compound & symmetry & system & method & remark & result \\
\hline
AgCu$_{4}$ & No. 129 & (110) facet, slab thickness = 7.6 Å & DFT-HSE06 & - & density of states N(E) averaged over approximately E$_{F}$ ± 0.2 eV 0.225 states/eV per atom \\
Rh$_{2}$AgGa$_{2}$ & No. 127 & - & DFT-PBEsol & - & density of states N(E) averaged over approximately E$_{F}$ ± 0.2 eV 0.380 states/eV per atom; polycrystalline shear modulus in the Voigt-Reuss-Hill approximation 56.82 GPa; Hill Young's modulus E$_{H}$ 153.9 GPa; elastic stiffness constant C$_{11}$ 232.9 GPa; elastic stiffness constant C$_{12}$ 157.3 GPa; elastic stiffness constant C$_{13}$ 129.2 GPa \\
Nb$_{4}$V$_{2}$C$_{3}$ & No. 157 & (10$\bar{1}$0) facet, slab thickness = 18.2 Å & r²SCAN+rVV10 & - & density of states N(E) averaged over approximately E$_{F}$ ± 0.2 eV 0.535 states/eV per atom \\
Ti$_{5}$IrGa$_{2}$ & No. 139 & (100) facet, slab thickness = 11.3 Å & DFT (LDA) & - & density of states N(E) averaged over approximately E$_{F}$ ± 0.2 eV 1.118 states/eV per atom \\
LuNiAl2 & Cmcm & (001) surface, 13.5 Å film & r²SCAN-L & - & density of states N(E) averaged over approximately E$_{F}$ ± 0.2 eV 0.530 states/eV per atom \\
PdAg$_{4}$Sn & No. 12 & (110) facet, slab thickness = 7.6 Å & DFT-HSE06 & - & density of states N(E) averaged over approximately E$_{F}$ ± 0.2 eV 0.306 states/eV per atom \\
ZrTi$_{3}$Nb$_{3}$ & No. 11 & (100) facet, slab thickness = 13.3 Å & DFT-r2SCAN & - & density of states N(E) averaged over approximately E$_{F}$ ± 0.2 eV 1.151 states/eV per atom \\
Sn2Se3 & R-3c & - & DFT-r2SCAN & - & density of states N(E) averaged over approximately E$_{F}$ ± 0.2 eV 0.570 states/eV per atom \\
Sc$_{4}$PdNi$_{3}$ & No. 166 & (10$\bar{1}$0) facet, slab thickness = 3.9 Å & DFT-HSE06 & - & density of states N(E) averaged over approximately E$_{F}$ ± 0.2 eV 0.532 states/eV per atom \\
W$_{7}$Ag & No. 65 & (010) facet, slab thickness = 6.6 Å & r²SCAN+rVV10+SOC & - & density of states N(E) averaged over approximately E$_{F}$ ± 0.2 eV 0.729 states/eV per atom \\
Ag$_{2}$Cu$_{2}$In & No. 166 & (10$\bar{1}$1) facet, slab thickness = 10.0 Å & DFT-r2SCAN & - & density of states N(E) averaged over approximately E$_{F}$ ± 0.2 eV 0.279 states/eV per atom \\
YPdAs2 & P4/nmm & - & r²SCAN+D3(BJ) & - & density of states N(E) averaged over approximately E$_{F}$ ± 0.2 eV 0.700 states/eV per atom \\
RuCuAl2 & Fm-3m & - & rev-vdW-DF2 & - & density of states N(E) averaged over approximately E$_{F}$ ± 0.2 eV 0.399 states/eV per atom; mean Fermi velocity ⟨v$_{F}$⟩ 6.908 10⁵ m/s \\
Co3AgCu3 & R3m & (11-20) surface, 6.4 Å film & DFT-r2SCAN & - & density of states N(E) averaged over approximately E$_{F}$ ± 0.2 eV 0.526 states/eV per atom; maximum local spin moment 2.099 Bohr magnetons \\
IrSn$_{2}$ & No. 225 & (311) facet, slab thickness = 3.8 Å & HSEsol & - & density of states N(E) averaged over approximately E$_{F}$ ± 0.2 eV 0.478 states/eV per atom \\
Mg$_{3}$La & - & slab model of the (0001) surface, thickness ≈ 8 Å, Cd substituted for the outermost La & DFT-PBEsol & doubtful & density of states N(E) averaged over approximately E$_{F}$ ± 0.2 eV 0.638 states/eV per atom \\